DFT results

With HSE06, we obtain for Be2Cd3S5 (Imm2) (at the lattice parameters of Cd3Be2Se5) a calculated electronic band gap of 2.45 eV.

Calculations on PbSrPCl (Pmm2) with HSE06 yield a calculated electronic band gap of 0.98 eV.

Calculations on Sn2Cr (P6_222) (+0.75% isotropic strain within the (0001) plane) with v2-sregTM yield a calculated electronic band gap of 0.00 eV.

With PBEsol, we obtain for FeLa3O6 (Cmc2_1) (FM state) a calculated electronic band gap of 1.50 eV.

With HSE12, we obtain for TiMg2O4 (Imma) (under 4 GPa) a calculated electronic band gap of 5.71 eV.

With PBEsol, we obtain for Ag2HfS2Se (C2/m) (+1% uniaxial strain along [010]) a calculated electronic band gap of 0.94 eV.

With HSE06, we obtain for Ir3Fe3Cu2 (Cmmm) (-2.4% biaxial strain in the (001) plane) a calculated electronic band gap of 0.00 eV.

Calculations on PdTeO3 (P21/m) with r²SCAN yield a calculated electronic band gap of 0.72 eV.